Simulation summary

interstitial H near the interface of amorphous Al2O3 on bixbyite In2O3(001), 2.6 Å into the bixbyite In2O3 from interface 2, bonded to 1 O at charge +1, bonded to 1 Al + 1 In at charge -1 / HSE06 (remark: one site in one model; one charge is only metastable; this method missed its lab check; includes rebonding) / vertical level above valence band of bixbyite In2O3 (charge 0 to +1) 0.39 eV / Franck-Condon relaxation energy in charge state +1 after the vertical transition from 0 5.01 eV / mass-weighted atomic displacement on charge capture or emission, ΔQ (+1/0) 7.6 amu^½ Å